Computed values

Task: estimate the PBE+U result for lithium calcium europium arsenide (Li5Ca2Eu2As5) (Cmcm).
Answer: cell volume per atom 22.0 Å³ per atom

Q: What does SevenNet-l3i5 (machine-learned potential) give for PdNi3Ge2Si2 (Pm)?
A: The lowest zone-centre optic mode frequency (negative when imaginary) is 90.86 cm^-1.